Computed values

r²SCAN+rVV10 predicts that kesterite SnMgCu2Se4 has a minimum site-exchange energy of two unlike atoms of 0.14 eV. r2SCAN meta-GGA gives Zr4CaN5 (I4/m) a minimum site-exchange energy of two unlike atoms of -0.13 eV. r²SCAN+rVV10 gives AgInSeS (I212121) a minimum site-exchange energy of two unlike atoms of 1.07 eV. r2SCAN meta-GGA predicts that LiCaBi (Pnma) (elements: metals) has a minimum site-exchange energy of two unlike atoms of 1.13 eV. r2SCAN meta-GGA gives GaMg7 (P-6m2) a minimum site-exchange energy of two unlike atoms of -0.19 eV. r2SCAN meta-GGA predicts that Fe3GaAl2 (P63/mmc) has a minimum site-exchange energy of two unlike atoms of 0.39 eV. r2SCAN meta-GGA predicts that In3Fe5Si2 (Cmcm) has a minimum site-exchange energy of two unlike atoms of 0.54 eV. r2SCAN meta-GGA predicts that SrCu3Al5 (Pnma) (elements: metals) has a minimum site-exchange energy of two unlike atoms of 0.22 eV. r2SCAN meta-GGA predicts that CdCu2GeTeSe3 (Cm) has a minimum site-exchange energy of two unlike atoms of 0.28 eV. r2SCAN meta-GGA predicts that In2MgN2 (R-3m) has a minimum site-exchange energy of two unlike atoms of 1.05 eV. r2SCAN meta-GGA gives Bi2BaO4 (C2/m) a minimum site-exchange energy of two unlike atoms of 1.25 eV. r²SCAN+rVV10 gives ZrAsS (Immm) a minimum site-exchange energy of two unlike atoms of 3.92 eV.